Simulation summary

Q: What does HSE06 on r²SCAN+rVV10 geometries give for a single layer of SnS-type PbSnSeTe with Sn and Te in the upper sublayer and Pb and Se in the lower sublayer (structure relaxed starting from a polar configuration) (remark: not checked against measurements)?
A: The in-plane 2D polarization is 121 pC/m, the electrostatic potential step (vacuum above minus below) is -0.542 V and the effective charge of a metal atom over its polar displacement is 5.5 e.

Q: What does r²SCAN+rVV10 give for a bilayer of HfSSe (Se-Hf-S from the bottom) on ZrS2 midway between AbC AbC and AbC BcA stacking (sites lettered from the bottom, anions in capitals, strained to a common lattice) (remark: not checked against measurements)?
A: The energy relative to AbC AbC stacking is 24.38 meV per unit cell, the interlayer spacing between the facing atomic planes is 3.220 Å and the electrostatic potential step (vacuum above minus below) is 81.1 mV.

Q: What does HSE give for an interstitial palladium atom (Pdᵢ) in ordered GeSe₀.₇₅S₀.₂₅ (P1̄) (ordered phase of the alloy) (remark: a lower state may be missing; a further charge may be stable; a charge may not be stable; this method missed its lab check)?
A: The highest stable charge is 2 e.

Task: estimate the r²SCAN on HSE06 geometries result for the complex formed by gold on a lattice site and an interstitial manganese atom (Au_Si–Mnᵢ) in diamond cubic elemental silicon (charge 0, spin 2, about Cs symmetry, nucleus: Si with 4 Si at 2.35 to 2.42 Å and 1 Mn at 2.77 Å, 2.77 Å from the atom with the most spin) (remark: sensitive to the k-mesh; the isotropic part lacks core polarization).
Answer: isotropic ²⁹Si hyperfine coupling a -4.00 MHz and axial ²⁹Si hyperfine coupling b (A∥ = a + 2b) -1.19 MHz

Q: What does r²SCAN+rVV10 + harmonic transition-state theory on rescaled r²SCAN geometries and vibrations give for P migration by the interstitial mechanism in RhAl (Pm-3m) (under 1 bar each of PH3 and H2, as if the solution stayed dilute and no compound formed) (remark: not checked against measurements; the small cell strains the interstitial, raising its energy; the small cell strains the saddle, raising its energy)?
A: The log10 of the permeability in atoms/(m s) (100 °C) is -62.5, the log10 of the permeability in atoms/(m s) (400 °C) is -24.3 and the log10 of the permeability in atoms/(m s) (800 °C) is -6.5.

Q: What does r²SCAN+rVV10//rev-vdW-DF2 give for surface-bound NO on (210)-oriented HfSi (silicon termination, axial lengths b < c < a) (remark: the same calculation in rev-vdW-DF2 missed its lab check)?
A: The adsorption energy (negative if bound) is -3.39 eV and the formation energy (against NH3(g), H2O(g) and H2(g)) is 1.07 eV.

Q: What does ωB97M-V//ωB97X-D3(BJ) give for the gas-phase protolysis TiHCpCl2 + H2 → TiH2CpCl + HCl?
A: The Eckart tunneling factor at the highest transition state (100 °C) is 1, the Eckart tunneling factor at the highest transition state (200 °C) is 1, the Eckart tunneling factor at the highest transition state (300 °C) is 1 and the Eckart tunneling factor at the highest transition state (400 °C) is 1.

Task: estimate the GGA-PBEsol result for the band of the antisymmetric C-H stretch of CH3 bonded to N (10 modes per cell) at the reacting site after the step Ti(NMe2)4 → Ti(NMe2)3* + NMe2* on clean (0001) surface of ruthenium (computational cell 1.0 nm² in area) (remark: such values missed their lab check in r2SCAN+rVV10; the product may have lower forms).
Answer: harmonic wavenumber (intensity-weighted mean) 2903 cm-1

Q: What does r²SCAN give for platinum incorporated on the hafnium sublattice (Pt_Hf) in ordered Hf₀.₅Zr₀.₅O₂ (Pc) (polar orthorhombic phase, alternating Hf/Zr (001) layers, charge state -4)?
A: The Bader charge of O (one atom 3.1 Å from the defect's centre) is -1.27 e, the Bader charge of Hf (one atom 3.2 Å from the defect's centre) is 2.55 e, the Bader charge of O (one atom 3.2 Å from the defect's centre) is -1.32 e, the Bader charge of Zr (one atom 3.3 Å from the defect's centre) is 2.58 e, the Bader charge of O (one atom 3.5 Å from the defect's centre) is -1.34 e and the Bader charge of O (one atom 3.6 Å from the defect's centre) is -1.34 e.

Q: What does HSE give for P occupying a lattice site of Si with additional H near the interface between a film of HfSiO₄ and its Si(001) substrate (distance from interface 1 3.2 Å, within Si, upper (001) face adjoining HfSiO₄) (remark: one site in one model; its depth differs with its charge; this method missed its lab check)?
A: The transition level above valence band of Si (+2/0) is 0.64 eV.

Q: What does HSE06 on r²SCAN+rVV10 geometries give for (Mg, Hf) co-doped layered hexagonal AlN with 8.33% Mg and 8.33% Hf on the cation sites, layers held flat (Al₄₀Mg₄Hf₄N₄₈ SQS supercell, one configuration, coherent with wurtzite (0001) at 0% biaxial strain) (remark: not checked against measurements)?
A: The highest filled level relative to the wurtzite film's (aligned at the anions) is 1.18 eV and the lowest empty level relative to the wurtzite film's (aligned at the anions) is 0.30 eV.

Q: What does DFT-LDA give for a perovskite (BaTiO₃)_8 cell with 1 O missing and Ca occupying 1 of the Ti positions (lowest-energy ordering sampled, stress-free Pm structure, pseudocubic axes labeled so that a ≤ b ≤ c) (remark: not checked against measurements; functionals give different space groups; includes local shifts around the defects)?
A: The mean polar displacement of Ti along b is 0.146 Å.

Task: estimate the ωB97M-V/SMD//B3LYP-D4 result for the aqueous cleavage of the Si-Si bond of SiH(SiH3)2-SiH3 (a cluster model of silicon) by F⁻ (2 further explicit waters, etchant at 1 mol/L, an alternative to the lowest path found, direct path with no adduct) (remark: this method missed its lab check; rough, as a constrained structure stands in for a saddle).
Answer: Gibbs energy barrier at 25 °C (largest rise from the reactants or any minimum reached first) 95.6 kJ/mol

Q: What does r²SCAN ΔSCF on r²SCAN+rVV10 geometries give for a C atom (in a molecule with no bond to the surface; bonded to 4 C) of intact adsorbed tBuCOOH on β-Si₃N₄ (0001) facet functionalized with NH₂ at 6.0/nm² and NH at 6.0/nm² (θ = 0.67 nm⁻²) (remark: not checked against measurements)?
A: The core-level C 1s binding-energy shift (relative to C bonded to 4 C in gaseous tBuCOOH) is -1.74 eV, the initial-state part of the C 1s shift (relative to C bonded to 4 C in gaseous tBuCOOH) is -0.87 eV and the final-state (screening) part of the C 1s shift (relative to C bonded to 4 C in gaseous tBuCOOH) is -0.87 eV.

Q: What does HSE give for the complex formed by nitrogen incorporated on the oxygen sublattice and titanium incorporated on the indium sublattice (N_O–Ti_In) in bixbyite indium sesquioxide (Ia3̄) (charge +1, spin 1/2, on the In site with 6 O at a mean 2.19 Å, about C1 symmetry, nucleus: O with 4 In at 2.14 to 2.23 Å, 2.87 Å from the atom with the most spin) (remark: this charge is never the stable one)?
A: The principal ¹⁷O hyperfine value (smallest in size) is -2.21 MHz, the principal ¹⁷O hyperfine value (middle in size) is -2.48 MHz, the principal ¹⁷O hyperfine value (largest in size) is -17.5 MHz and the core-polarization part of the isotropic ¹⁷O hyperfine coupling is 4.01 MHz.

Task: estimate the r²SCAN ΔSCF on HSE06 geometries result for a Si atom (bonded to 1 O at 1.62 Å and 3 N at 1.75 to 1.77 Å; 3.6 Å from the defect's centre; 1.6 Å into the amorphous Si3N4 from the interface) at an N vacancy with added Cl (charge 0; 1.9 Å into the amorphous SiO2 from the interface) in a stack of SiO₂ with an underlying Si₃N₄ layer (remark: atoms' shifts narrowly missed their lab check; one small model of the interface; atoms move off their sites; the frozen core made Si's shifts 12% too large in test molecules).
Answer: core-level Si 2p binding-energy shift (relative to the same atom without the defect) 0.25 eV